crystal, system, theory, remark, result
a 2-atom Pd cluster on Mo(110), lowest flat-lying form, r2SCAN+rVV10, -, "minimum Pd–Pd distance within the cluster 2.84 Å; d_min to surface Mo 2.54 Å; overall charge state of the cluster from Bader charge analysis -1.06 e; μ_spin(cluster), Hirshfeld 0.0 Bohr magnetons; adhesion energy relative to the free cluster frozen in its supported geometry (positive = bound) 8.60 eV"
Ni-terminated δ-Ni2Si(100) with F substituted for one Ni atom 3.8 Å below the surface, "unit cell with b < a < c, F leaves the site during geometry optimization", RPBE on rescaled rev-vdW-DF2 geometries, the same calculation in rev-vdW-DF2 missed its lab check on pure metals; the clean slab may be magnetic, "substitutional defect formation energy E_f (F source: gaseous HF − ½ H2, Ni sink: ferromagnetic solid Ni) 3.02 eV"
gas-phase Rh-atom loss from the Rh(NO)⁺ cation to form NO⁺, -, ωB97M-V//ωB97X-D3(BJ), "not checked against measurements; unsure, as CCSD(T) disagrees; a ground state's spin is unsure; an atom's spin-orbit lowering may be too small", fragmentation energy at 0 K 3.79 eV
gaseous Ir(PF3)3, name: tris(trifluorophosphine)iridium, ωB97X-D3(BJ), -, zero-point vibrational energy (ZPVE) 0.880 eV